Simulation summary

HfZrO4 [P-4m2]; PBEsol; average electron effective mass: 0.82 mₑ
wurtzite aluminum nitride [P63mc]; PBEsol; wavenumber of the lowest-lying optical phonon at the Brillouin zone centre (negative if imaginary): 235.6 cm⁻¹; ⟨ε_∞⟩: 4.564; directionally averaged long-wavelength refractive index: 2.136; signed birefringence (n_ε − n_ω): 0.054; vs observed: electronic permittivity 4.6, refractive index 2.15 (wurtzite, 300 K, infrared)
Mg4CaBaSb4 [P2/m]; PBEsol; hole conductivity effective mass (directional harmonic mean): 0.229 mₑ
Cs2IBr [Fm-3m]; PBEsol; wavenumber of the lowest-lying optical phonon at the Brillouin zone centre (negative if imaginary): 53.72 cm⁻¹; ⟨ε_∞⟩: 3.317; directionally averaged long-wavelength refractive index: 1.821; signed birefringence (n_ε − n_ω): 0.000